DFT results

Crystal & Method & Remark & Result \\
\hline
I2_ad → 2 I_ad on W(110) & harmonic transition-state theory on rev-vdW-DF2 & this method missed its lab check on barriers; no saddle, as the path falls straight to the products; a reactant or product has no intact minimum & base-10 logarithm of the per-site reverse rate constant in s⁻¹ at 300 °C and unit coverages -11.3 \\
surface decomposition of AlFI$_2$* to AlI$_2$* + F* on the Al termination of NiAl(100) & optB88-vdW//rev-vdW-DF2 & this method puts whole depositions too far uphill; an adsorbate has partly split & energy change of the surface reaction, each species adsorbed on its own -0.06 eV \\